crystal; symmetry; theory; remark; enthalpy of mixing ΔH_mix from the P3m1 end members Be₂HgZnTe₄ and Be₂HgZnSe₄ [meV atom⁻¹]
Be₂HgZnTeSe₃; No. 8; hybrid DFT (HSE06); doubtful: it includes the strain energy of another functional's geometry; 33.21